Calculated properties

DyH3 (P-3c1), holes
functional: r2SCAN+SOC
remark: The undoped crystal's own electrons and holes change the coefficient by 10 μV/K or more up to 10¹⁹ per cm³ at 300 K, up to 10¹⁹ at 600 K and up to 10²⁰ at 900 K, and the second set's often at heavier doping and lower temperature too. Those values hang on the gap, and on giving electrons and holes the same relaxation time. r2SCAN can close a real gap. In the DFT code and without spin-orbit coupling, HSE06 gives these bands a gap of 0.22 eV
Seebeck coefficient at room temperature and a carrier concentration of 1e+18 cm⁻³: 18 μV/K
Seebeck coefficient at room temperature and a carrier concentration of 1e+19 cm⁻³: 66 μV/K
Seebeck coefficient at room temperature and a carrier concentration of 1e+20 cm⁻³: 48 μV/K

SrZn(OH)4·H2O (P-1, No. 2), conduction electrons
functional: r2SCAN+SOC
Seebeck coefficient at room temperature and a carrier concentration of 1e+18 cm⁻³: -395 μV/K
Seebeck coefficient at room temperature and a carrier concentration of 1e+19 cm⁻³: -205 μV/K
Seebeck coefficient at room temperature and a carrier concentration of 1e+20 cm⁻³: -64 μV/K